Calculated properties

With HSE06 on r²SCAN geometries, we obtain for a Ga atom (neighbours O at 1.89, 1.94, 1.99 and 2.04 Å; nearest metal Ga at 2.94 Å; 2.64 Å from the defect) with the most spin in its sphere at an O vacancy holding one H (charge 0; as H on metal; the missing O was bonded to 3 Ga; nearest metals Ga at 1.8 Å, Ga at 2.0 Å, Ga at 2.6 Å, Ga at 2.7 Å and Ga at 3.0 Å) in a-Ga$_2$O$_3$ (remark: a learned potential made the glass; it may ionize in a larger cell; this form is never the stable one in HSE06) a net s spin on the atom (in its PAW sphere) of 0.147 electrons, a net p spin on the atom (in its PAW sphere) of 0.074 electrons and a net d spin on the atom (in its PAW sphere) of 0.010 electrons.
With PBEsol on r²SCAN+rVV10 geometries, we obtain for Te-substituted anatase TiO$_2$ (1 Te on Ti sites per 8 formula units) (stress-free, space group Cm, the ideal anatase cell's axes a ≤ b) (remark: this method missed its lab check) an optical permittivity along a of 7.22, an optical permittivity along b of 7.03 and an optical permittivity along c of 6.47.
Calculations on the reaction O-H* + Ru(EtCp)2 → O-Ru(EtCp)* + EtCpH (Ru(EtCp)2 = bis(ethylcyclopentadienyl)ruthenium) at a full inhibitor layer of butanethiol (bound by BuSH + OH* → C4H9S* + H2O; 3.0 per nm²) on hydroxylated monoclinic ZrO2(-111), with 4.5 bridging OH per nm² (1.33 nm² cell, gas at 10 Pa) with transition-state theory on ωB97M-V//r²SCAN+rVV10 (remark: not checked against measurements; from a constrained structure, not a true saddle; with estimated vibrations) yield a log10 of the rate constant of the reaction from the adsorbed state in s⁻¹ (250 °C) of -25.3.
With optB88-vdW//rev-vdW-DF2, we obtain for CO2 adsorbed on Si-terminated TaSi2(10-12) (remark: the same calculation in rev-vdW-DF2 missed its lab check on binding energies; the surface itself rearranges; some starts fell apart, so it may be short-lived) a harmonic free energy of adsorption at 10 Pa (200 °C) of 0.50 eV, a harmonic free energy of adsorption at 10 Pa (300 °C) of 0.75 eV and a harmonic free energy of adsorption at 10 Pa (400 °C) of 1.01 eV.